First-principles data

| crystal | space group | method | result |
|---|---|---|---|
| KHoBeF6 | P2_1/m, monoclinic | r²SCAN | mean net atomic charge of K from Bader analysis 0.91 e; mean net atomic charge of Ho from Bader analysis 2.39 e; mean net atomic charge of Be from Bader analysis 1.78 e; mean net atomic charge of F from Bader analysis -0.85 e |
| LaCoNi | P-6m2, hexagonal | r²SCAN | mean net atomic charge of La from Bader analysis 1.39 e; mean net atomic charge of Co from Bader analysis -0.59 e; mean net atomic charge of Ni from Bader analysis -0.80 e |
| C4H3AgN2O | P2_1/c, monoclinic | r²SCAN+rVV10 | mean net atomic charge of Ag from Bader analysis 0.61 e; mean net atomic charge of C from Bader analysis 0.73 e; mean net atomic charge of O from Bader analysis -1.26 e; mean net atomic charge of N from Bader analysis -1.31 e; mean net atomic charge of H from Bader analysis 0.11 e |
| Pd6B | C2/c, monoclinic | r²SCAN | mean net atomic charge of Pd from Bader analysis -0.08 e; mean net atomic charge of B from Bader analysis 0.47 e |
| Y4C7 | P2_1/c, monoclinic | r²SCAN | mean net atomic charge of Y from Bader analysis 1.94 e; mean net atomic charge of C from Bader analysis -1.11 e |
| C18H42O2OsP2 | P-1, triclinic | r²SCAN+rVV10 | mean net atomic charge of Os from Bader analysis 1.23 e; mean net atomic charge of H from Bader analysis 0.02 e; mean net atomic charge of C from Bader analysis -0.19 e; mean net atomic charge of P from Bader analysis 1.64 e; mean net atomic charge of O from Bader analysis -0.92 e |
| Mg2AsH | P2_1/m, monoclinic | r²SCAN | mean net atomic charge of Mg from Bader analysis 1.63 e; mean net atomic charge of As from Bader analysis -2.41 e; mean net atomic charge of H from Bader analysis -0.84 e |
| BaAg2SiS4 | I222, orthorhombic | r²SCAN | mean net atomic charge of Ag from Bader analysis 0.39 e; mean net atomic charge of Ba from Bader analysis 1.54 e; mean net atomic charge of Si from Bader analysis 2.69 e; mean net atomic charge of S from Bader analysis -1.25 e |
| Bi2MgSe4 | Fd-3m | r²SCAN+rVV10 | mean net atomic charge of Bi from Bader analysis 1.22 e; mean net atomic charge of Mg from Bader analysis 1.65 e; mean net atomic charge of Se from Bader analysis -1.02 e |
| Sr2Mg3Rh2 | C2/m, monoclinic | r²SCAN | mean net atomic charge of Sr from Bader analysis 1.23 e; mean net atomic charge of Mg from Bader analysis 1.15 e; mean net atomic charge of Rh from Bader analysis -2.96 e |
| Mg6Ir2Zn | P4_2/mnm, tetragonal | r²SCAN | mean net atomic charge of Mg from Bader analysis 1.50 e; mean net atomic charge of Ir from Bader analysis -4.12 e; mean net atomic charge of Zn from Bader analysis -0.75 e |
| monoclinic LaVO4 | - | r²SCAN | mean net atomic charge of La from Bader analysis 2.28 e; mean net atomic charge of V from Bader analysis 2.25 e; mean net atomic charge of O from Bader analysis -1.13 e |
| Sc2Zn3Al3 | Pm, monoclinic | r²SCAN | mean net atomic charge of Sc from Bader analysis 1.37 e; mean net atomic charge of Zn from Bader analysis -0.75 e; mean net atomic charge of Al from Bader analysis -0.17 e |
| YNi4Sn | Cmmm | r²SCAN | mean net atomic charge of Y from Bader analysis 1.71 e; mean net atomic charge of Ni from Bader analysis -0.42 e; mean net atomic charge of Sn from Bader analysis -0.04 e |
| UOs2Si2 | I4/mmm, tetragonal | r²SCAN | mean net atomic charge of U from Bader analysis 1.69 e; mean net atomic charge of Os from Bader analysis -1.47 e; mean net atomic charge of Si from Bader analysis 0.63 e |
| Ba2Y3Te6 | C2/m, monoclinic | r²SCAN+rVV10 | mean net atomic charge of Ba from Bader analysis 1.35 e; mean net atomic charge of Y from Bader analysis 1.82 e; mean net atomic charge of Te from Bader analysis -1.36 e |